{"formula": "dissociative ionization of gaseous Te(OH)2 to Te(OH)⁺ + OH + 2e⁻ by electron impact", "xc": "CCSD(T)//ωB97X-D3(BJ)", "remark": "not checked against measurements", "minimum energy thermochemically required for the reaction at 0 K [eV]": 11.48}
{"formula": "3C-SiC", "sg": "F-43m", "case": "Zn on Si's site, in its lowest form at each charge", "xc": "DFT-HSE06", "remark": "not checked against measurements", "(0/-1) charge transition level above the VBM [eV]": 0.81, "rate of change with pressure of E_T − E_V for the (0/-1) level [meV/GPa]": 3, "pressure derivative of the (0/-1) level depth below the conduction-band minimum [meV/GPa]": -5}
{"formula": "free-standing θ-Al2O3(001) slab (C2/m) with 6 cation layers", "case": "indexed on a 11.8 × 2.9 × 5.6 Å cell, 2×1 cell, with 1 × (O replaced by 2 Cl) on each face per 34 Å² cell", "xc": "one-shot HSE06 on r²SCAN+rVV10 orbitals and geometries", "remark": "not checked against measurements; the k-mesh can miss a band edge", "mean IE of the two faces [eV]": 9.40, "mean electron affinity of the two faces [eV]": 3.23, "calculated band gap E_g (counting any surface states) [eV]": 6.2}
{"formula": "adsorbed N2H4 on bare Cu(111)", "case": "associative (non-dissociative) adsorption at 1.14 nm⁻²", "xc": "r²SCAN+rVV10", "adsorbate net charge from Bader analysis [e]": 0.11, "Δφ upon adsorption [eV]": -1.59}
{"formula": "single Pt adatom on suspended graphene with a six-atom vacancy formed by removing one hexagonal ring", "xc": "rev-vdW-DF2 on r²SCAN+rVV10 geometries", "remark": "the same calculation in r2SCAN+rVV10 missed its lab check", "binding energy at the most stable site, relative to the free atom (positive = bound) [eV]": 8.90, "ΔE_min (ref. adatom on pristine sheet) [eV]": -7.04}
{"formula": "AlB2-type VB2", "sg": "P6/mmm", "xc": "r²SCAN + SOC", "remark": "not checked against measurements", "a-axis ρ₀λ figure of merit in the constant-mean-free-path approximation [×10⁻¹⁶ Ω m²]": 7.96, "ρ₀λ product along c (constant mean free path approximation) [×10⁻¹⁶ Ω m²]": 6.17, "(ρ₀λ)_avg, average over transport directions, constant mean free path [×10⁻¹⁶ Ω m²]": 7.26}
{"formula": "the aqueous half-reaction [SnCl3(OH)(H2O)2] + 2 e⁻ ⇌ [SnCl3(OH)]²⁻ + 2 H2O", "xc": "DLPNO-CCSD(T)/CBS//B3LYP-D4 plus ωB97M-V/SMD solvation with no outer waters and a literature proton hydration energy", "remark": "the same calculation in ωB97M-V/SMD missed its lab check; the method's mean absolute error on like measurements is 0.29 V", "standard potential E° vs. SHE [V]": -0.06}
{"formula": "the reaction Ti(N(CH3)2)(NH2)* → Ti(HN(CH3)2)(NH)* on N/Ti-terminated TiN(100)", "xc": "r²SCAN+rVV10//rev-vdW-DF2", "remark": "the same calculation in rev-vdW-DF2 missed its lab check", "activation barrier relative to the adsorbed reactant [eV]": 2.36}